DFT results

Q: What does rev-vdW-DF2//r2SCAN+rVV10 give for the reaction Al(OH)2* + F* → Al vacancy + AlF(OH)2(g) at a top Al atom (originally bonded to 5 F) on five-coordinate site of α-AlF₃(01-12) (1.92 nm² cell) (remark: not checked against measurements)?
A: The energy cost of releasing the etch product from the surface into the gas phase is 5.43 eV.

Q: What does HSE06-D3(BJ)//r2SCAN+rVV10 give for the reaction Al(NMe3)2* + 3 F* → Al vacancy + AlF3(NMe3)2(g) at a top Al atom (originally bonded to 3 F and 3 O) on fluorinated α-Al2O3(0001), with 10.2 F per nm² (in a rebuilt form of the surface, 1.37 nm² cell) (remark: not checked against measurements; a state may be metastable; the surface has many rebuilt forms, and lower ones may exist)?
A: The energy cost of releasing the etch product from the surface into the gas phase is 3.75 eV.

Q: What does HSE06-D3(BJ)//r2SCAN+rVV10 give for the reaction Sn(NH2)* + 3 F* → Sn vacancy + SnF3(NH2)(g) at a top Sn atom (originally bonded to 6 F) on (001) facet of SnF₄ (1.65 nm² cell) (remark: not checked against measurements)?
A: The energy cost of releasing the etch product from the surface into the gas phase is 4.32 eV.

Q: What does r2SCAN+rVV10 give for the reaction Hf(OH)4* → Hf vacancy + Hf(OH)4(g) at a top Hf atom (originally bonded to 4 O and 3 Cl) on chlorinated m-HfO₂(-111), Cl areal density 9.2 × 10¹⁴ cm⁻² (1.31 nm² cell) (remark: not checked against measurements; a state may be metastable; includes the strain of a crowded layer; may include a rearrangement of the surface)?
A: The energy cost of releasing the etch product from the surface into the gas phase is 4.37 eV.

Q: What does r2SCAN+rVV10 give for the reaction Ca(C2H5)* + F* → Ca vacancy + CaF(C2H5)(g) at a top Ca atom (originally bonded to 7 F) on (111) facet of CaF₂ (1.52 nm² cell) (remark: not checked against measurements)?
A: The energy cost of releasing the etch product from the surface into the gas phase is 6.12 eV.

Q: What does RPBE//r2SCAN+rVV10 give for the reaction Hf(OH)3* + F* → Hf vacancy + HfF(OH)3(g) at a top Hf atom (originally bonded to 6 F) on (100) facet of HfF₄ (1.52 nm² cell) (remark: not checked against measurements)?
A: The energy cost of releasing the etch product from the surface into the gas phase is 1.46 eV.

Task: estimate the ωB97M-V//r2SCAN+rVV10 result for the reaction Hf(OCH3)3* + F* → Hf vacancy + HfF(OCH3)3(g) at a top Hf atom (originally bonded to 6 F) on amorphous HfF4 (1.39 nm² cell) (remark: not checked against measurements; one site of one small amorphous model).
Answer: energy cost of releasing the etch product from the surface into the gas phase 3.95 eV

Task: estimate the ωB97M-V//r2SCAN+rVV10 result for the reaction Hf(SCH3)* + 3 F* → Hf vacancy + HfF3(SCH3)(g) at a top Hf atom (originally bonded to 6 F; already out on the surface, 6.3 Å from its lattice site) on fluorinated (-111) surface of monoclinic HfO₂ with 18.3 F atoms per nm² (in a rebuilt form of the surface, 1.31 nm² cell) (remark: not checked against measurements; the surface has many rebuilt forms, and lower ones may exist; the surface is metastable, as it has a lower form).
Answer: energy cost of releasing the etch product from the surface into the gas phase 2.60 eV

Task: estimate the rev-vdW-DF2//r2SCAN+rVV10 result for the reaction CaCl2(NH3)* + 2 H* (on O) → Ca vacancy holding 2 H + CaCl2(NH3)(g) at a top Ca atom (originally bonded to 5 O) on clean CaO(100) (1.37 nm² cell) (remark: not checked against measurements; a state may be metastable).
Answer: energy cost of releasing the etch product from the surface into the gas phase 3.29 eV

Q: What does rev-vdW-DF2//r2SCAN+rVV10 give for the reaction Cu(CF3COO)* → Cu vacancy + Cu(CF3COO)(g) at a top Cu atom (originally bonded to 3 Cl) on (110) facet of CuCl (1.60 nm² cell) (remark: not checked against measurements; the whole slab distorted, so it may not be the real surface)?
A: The energy cost of releasing the etch product from the surface into the gas phase is 2.62 eV.

Task: estimate the r2SCAN+rVV10 result for the reaction PbI2* → Pb vacancy + PbI2(g) at a top Pb atom (originally bonded to 7 F) on β-PbF2(111) (1.35 nm² cell) (remark: not checked against measurements; may include a rearrangement of the surface; the vacancy's form may be peculiar to r2SCAN+rVV10).
Answer: energy cost of releasing the etch product from the surface into the gas phase 2.73 eV

Q: What does r2SCAN+rVV10 give for the reaction Mg(OH)2* → Mg vacancy + Mg(OH)2(g) at a top Mg atom (originally bonded to 5 Cl) on (10-14) facet of MgCl₂ (1.56 nm² cell) (remark: not checked against measurements)?
A: The energy cost of releasing the etch product from the surface into the gas phase is 4.99 eV.

Q: What does r2SCAN+rVV10 give for the reaction Ga(tfac)3* → Ga vacancy + Ga(tfac)3(g) (tfac = trifluoroacetylacetonate) at a top Ga atom (originally bonded to 5 F) on GaF3(01-12) at its fivefold site (2.01 nm² cell) (remark: not checked against measurements; a state may be metastable)?
A: The energy cost of releasing the etch product from the surface into the gas phase is 3.04 eV.

Q: What does HSE06-D3(BJ)//r2SCAN+rVV10 give for the reaction La(tfac)3* + 3 H* (on O) → La vacancy holding 3 H + La(tfac)3(g) (tfac = trifluoroacetylacetonate) at a top La atom (originally bonded to 6 O) on clean h-La₂O₃(0001) (1.20 nm² cell) (remark: not checked against measurements; crowded by its periodic images)?
A: The energy cost of releasing the etch product from the surface into the gas phase is 4.98 eV.

Q: What does RPBE//r2SCAN+rVV10 give for the reaction LaBr3* → La vacancy + LaBr3(g) at a top La atom (originally bonded to 8 Cl) on (10-10) facet of LaCl₃ (1.96 nm² cell) (remark: not checked against measurements)?
A: The energy cost of releasing the etch product from the surface into the gas phase is 2.12 eV.

Task: estimate the rev-vdW-DF2//r2SCAN+rVV10 result for the reaction Mg(PEt3)* + 2 F* → Mg vacancy + MgF2(PEt3)(g) at a top Mg atom (originally bonded to 5 F) on (110) facet of MgF₂ (1.58 nm² cell) (remark: not checked against measurements).
Answer: energy cost of releasing the etch product from the surface into the gas phase 5.72 eV